According to r2SCAN (VASP), O on Ru(0001) exposed to 3 L O2 at 350 K has a differential adsorption energy of atomic oxygen at the coverage reached of -3.03 eV and a mean Ead of atomic oxygen of -3.01 eV.